Simulation summary

N on O's site next to Na on Mg's site in MgO (Fm-3m) (charge +3, spin 1/2, about C1 symmetry, nucleus: Mg with 5 O at 1.87 to 2.47 Å and 1 N at 1.96 Å, 1.96 Å from the atom with the most spin) was studied in DD-PBE0 on HSE06 geometries (remark: the isotropic part lacks core polarization), where its isotropic part of the ²⁵Mg hyperfine tensor equals -6.54 MHz and its anisotropic ²⁵Mg hyperfine coupling constant b (A∥ = a + 2b) equals -1.61 MHz.